Computed values

1. Fe$_3$AuO (#63): r²SCAN V/N 12.5 Å³ per atom
2. Sc$_2$Ti$_4$Si$_3$N$_3$ (#15): r²SCAN Fermi-level density of states 0.45 per eV per atom